Computed values

| Crystal | System | Method | Remark | Minimum interatomic distance between O of the adsorbed molecule and C of the inhibitor layer [Å] | Vertical distance of the precursor's Ru above the undisturbed layer's highest heavy atom [Å] | Q_Bader(adsorbate) [e] |
|---|---|---|---|---|---|---|
| SiOCH model surface of methylated a-SiO2 (2.8 Si-CH3/nm², 1.4 OH/nm²) | RuO4 adsorbed on a full inhibitor layer of acetic acid (bound by AcOH + OH* → C2H3O2* + H2O; 0.7 per nm²), in-plane cell area 1.45 nm² | r2SCAN+rVV10 | one patch of a glass that a learned potential made; the slab may have a lower form | 2.86 | -2.3 | -0.04 |